Calculated properties

[PBEsol] KCl: mean electronic dielectric constant ε∞ = 2.383, isotropically averaged refractive index n(λ → ∞) = 1.544, optical anisotropy Δn (ne − no) = 0.000 [lab value: electronic permittivity = 2.2 (rock salt), refractive index = 1.47 (infrared optical material)]
[PBEsol] zinc-blende GaN in F-43m: mean electronic dielectric constant ε∞ = 5.966, isotropically averaged refractive index n(λ → ∞) = 2.442, optical anisotropy Δn (ne − no) = 0.000 [lab value: electronic permittivity = 5.35 (zinc blende, single crystal, 300 K), refractive index = 2.5 (zincblende, at 413 nm)]
[LDA+U] NiPtO4 in P-3m1, 1 + 1 superlattice (remark: doubtful): mean electronic dielectric constant ε∞ = 13.34, isotropically averaged refractive index n(λ → ∞) = 3.653
[SG4] MgAs₂ in I4₁22, no. 98 (remark: doubtful): mean electronic dielectric constant ε∞ = 12.47, isotropically averaged refractive index n(λ → ∞) = 3.531
[r2SCAN] Ca₂ZrSiO₆ in P4/mmm, no. 123, (1,1) superlattice: mean electronic dielectric constant ε∞ = 3.952, isotropically averaged refractive index n(λ → ∞) = 1.988, optical anisotropy Δn (ne − no) = -0.067
[PBEsol] Cs₂CAs₂ in C2/m, no. 12: mean electronic dielectric constant ε∞ = 4.311, isotropically averaged refractive index n(λ → ∞) = 2.076
[PBEsol] ordered Zn₀.₅Cd₀.₅CN₂ in P3̄m1, no. 164, (3,3) superlattice: mean electronic dielectric constant ε∞ = 4.763, E_onset (α = 10 μm⁻¹) = 3.886 eV, reflectance at 589 nm = 16.91 %, optical constant n at 589 nm = 2.397, Im(ñ) at 589 nm = 0.000, optical constant n at 193 nm = 2.001